Calculated properties

When H interstitial in amorphous Ga2O3 (mean of the samples) is calculated with HISS + transition-state theory with r2SCAN prefactors (remark: a learned potential made the glass; the activation energy is too high, to judge by measurements), the log₁₀(D / cm² s⁻¹) in charge state +1 at 100 °C is -20.8, the log₁₀(D / cm² s⁻¹) in charge state +1 at 200 °C is -16.7, the log₁₀(D / cm² s⁻¹) in charge state +1 at 300 °C is -14.0 and the log₁₀(D / cm² s⁻¹) in charge state +1 at 400 °C is -12.1. We ran DD-PBE0 + transition-state theory with r2SCAN prefactors on an O vacancy in amorphous In-Ga-Zn oxide (In:Ga:Zn = 4:1:1) (174-atom sample no. 7) (remark: a learned potential made the glass; not checked against measurements) and found that its log₁₀(D / cm² s⁻¹) in charge state +2 at 100 °C is -21.3, its log₁₀(D / cm² s⁻¹) in charge state +2 at 200 °C is -17.2, its log₁₀(D / cm² s⁻¹) in charge state +2 at 300 °C is -14.6 and its log₁₀(D / cm² s⁻¹) in charge state +2 at 400 °C is -12.8. We ran HSE06 + transition-state theory with r2SCAN prefactors on an O vacancy in amorphous In-Ga-Zn oxide (In:Ga:Zn = 1:2:1) (171-atom sample no. 7) (remark: a learned potential made the glass; not checked against measurements) and found that its log₁₀(D / cm² s⁻¹) in charge state +2 at 100 °C is -25.7, its log₁₀(D / cm² s⁻¹) in charge state +2 at 200 °C is -20.6, its log₁₀(D / cm² s⁻¹) in charge state +2 at 300 °C is -17.4 and its log₁₀(D / cm² s⁻¹) in charge state +2 at 400 °C is -15.1. When amorphous indium gallium zinc oxide (In:Ga:Zn = 2:1:1 in atomic ratio) with interstitial hydrogen (mean of the samples) is calculated with HSE06 + transition-state theory with r2SCAN prefactors (remark: a learned potential made the glass; the activation energy is too high, to judge by measurements), the base-10 logarithm of the defect diffusivity in cm²/s at 100 °C, Fermi energy at the conduction band edge, with trapping at charge -1 is -18.6, the base-10 logarithm of the defect diffusivity in cm²/s at 200 °C, Fermi energy at the conduction band edge, with trapping at charge -1 is -14.9, the base-10 logarithm of the defect diffusivity in cm²/s at 300 °C, Fermi energy at the conduction band edge, with trapping at charge -1 is -12.6 and the base-10 logarithm of the defect diffusivity in cm²/s at 400 °C, Fermi energy at the conduction band edge, with trapping at charge -1 is -10.9.